Calculated properties

Crystal  Symmetry  Case  Method  Remark  Result
cubic Ta3Zn2N  P4_132, cubic  -  r²SCAN  -  lattice constant a 6.951 Å; density 13.60 g/cm³; mean distance to the nearest neighbour 2.301 Å; shortest distance between two atoms 2.169 Å
SnSi3  P1  -  BEEF-vdW  doubtful: it includes the strain energy of another functional's geometry  energy of formation 0.3 eV per atom
orthorhombic Ti2Si3  Fmmm, orthorhombic  Sc on the Ti site (Sc_Ti) (11-fold site), 1/12 substitution  r²SCAN  -  substitution energy -0.3 eV
hexagonal Ti3Co2Au3  P-62m, hexagonal  Cu on the Au site (Cu_Au), 1/9 substitution  r²SCAN  -  density of states within about 0.4 eV of the Fermi level 0.645 states/eV per atom
monoclinic Sr2Ag2Ga  C2/c, monoclinic  -  r²SCAN  -  energy of formation -0.3 eV per atom
cubic Mn3Cr8Si5  Pm-3m, cubic  -  PBEsol+DMFT  -  calculated band gap 0.0 eV
trigonal La2PbI2  P-3m1, trigonal  two-dimensional (2D) nanosheet, 3 layers thick  rVV10  -  ionization potential 4.5 eV
TaW2SnS8  -  Se on the S site (Se_S) (next to 3 W) in a sheet, 1/32 substitution  r²SCAN+SOC  -  work function 5.9 eV